Computed values

We ran transition-state theory on rev-vdW-DF2//r2SCAN+rVV10 on the reaction HfCp(NMe2)3 → C11H22HfN3* + H* (by C-H scission; HfCp(NMe2)3 = (cyclopentadienyl)tris(dimethylamido)hafnium) at a full inhibitor layer of HCOOH (bound by HCOOH → CHO2* + ½ H2; 7.4 per nm²) on clean tungsten (110) surface (10 Pa gas pressure, 1.48 nm² cell) (remark: not checked against measurements; the inhibitors move aside, over an unknown barrier; with estimated vibrations) and found that its Arrhenius activation energy of the reaction from the adsorbed state (250 °C) is 1.26 eV, its log10 of the rate constant of the reaction from the adsorbed state in s⁻¹ (250 °C) is 0.9, its log10 of the reverse rate constant in s⁻¹ (250 °C) is 7.6 and its log10 of the reaction probability per collision (250 °C) is -15.6.
We ran transition-state theory on r2SCAN+rVV10 on the reaction HfCp(NMe2)3 → C11H22HfN3* + H* (by C-H scission; HfCp(NMe2)3 = (cyclopentadienyl)tris(dimethylamido)hafnium) at a full inhibitor layer of CF3COOH (bound by CF3COOH → C2O2F3* + ½ H2; 6.1 per nm²), less one molecule per cell, on clean copper (111) surface (10 Pa gas pressure, 1.48 nm² cell) (remark: not checked against measurements; an unconfirmed saddle; the adsorbed precursor is ionized, so this holds only at about one per cell; the inhibitors move aside, over an unknown barrier; with estimated vibrations) and found that its Arrhenius activation energy of the reaction from the adsorbed state (250 °C) is 0.70 eV, its log10 of the prefactor of the reaction from the adsorbed state in s⁻¹ (250 °C) is 12.7 and its log10 of the rate constant of the reaction from the adsorbed state in s⁻¹ (250 °C) is 6.0.
When the reaction Mo(CO)6 → Mo(CO)5* + CO* on clean molybdenum (110) surface (10 Pa gas pressure, 1.12 nm² cell) is calculated with transition-state theory on rev-vdW-DF2//r2SCAN+rVV10 (remark: this method missed its lab check on sticking probabilities; a higher saddle may lie on the way; the adsorbed molecule has a nearly broken bond), the Arrhenius activation energy of the reaction from the adsorbed state (250 °C) is 0.13 eV and the log10 of the rate constant of the reaction from the adsorbed state in s⁻¹ (250 °C) is 11.2.
When the reaction Mo(PhEt)2 → C16H19Mo* + H* (by C-H scission, on the surface's metal atoms; Mo(PhEt)2 = bis(ethylbenzene)molybdenum) at a full inhibitor layer of butanethiol (bound by BuSH → C4H9S* + ½ H2; 5.6 per nm²) on pristine (100) surface of TiN (10 Pa gas pressure, 1.78 nm² cell) is calculated with transition-state theory on rev-vdW-DF2//r2SCAN+rVV10 (remark: not checked against measurements; from a constrained structure, not a true saddle; its electronic state is in doubt; the inhibitors move aside, over an unknown barrier; the reference layer relaxed to a lower form; with estimated vibrations), the Arrhenius activation energy of the reaction from the adsorbed state (250 °C) is 4.54 eV and the log10 of the rate constant of the reaction from the adsorbed state in s⁻¹ (250 °C) is -30.9.